First-principles data

r2SCAN shifted to the HSE06 gap run on Tl4As2O7 (No. 164) finished: static index of refraction (electronic only) = 2.13, high-frequency dielectric constant = 4.52, 589 nm refractive index = 2.21, long-wavelength refractive-index anisotropy = 0.010, birefringence at a wavelength of 589 nm = 0.011, Abbe number = 18
r2SCAN+U+rVV10 run on CrRb3Br6 (No. 167) finished: shear modulus G = 6.8 GPa, modulus of elasticity in tension = 17.3 GPa, Poisson ratio = 0.27, mass density = 3.74 g cm⁻³, bulk modulus (K) = 9.9 GPa, universal anisotropy index A^U = 2.1